Crystal & Symmetry & Case & Method & Result & measured \\
\hline
chalcopyrite copper indium sulfide & I4̄2d & -2% biaxial strain in the (100) plane & WC & calculated bandgap energy 0.00 eV & unstrained CuInS2 (chalcopyrite, I-42d): band gap 1.5 eV \\
ZrCuGe & P4/nmm & - & optB88-vdW & calculated bandgap energy 0.00 eV & - \\
Au₂CsRbSe₄Te₂ & C2 & - & HISS & calculated bandgap energy 2.01 eV & - \\
L12 NbCo3 & Pm-3m & - & AM05 & near-Fermi-level density of states (DOS, window half-width ≈ 0.4 eV) 1.140 states/eV per atom & - \\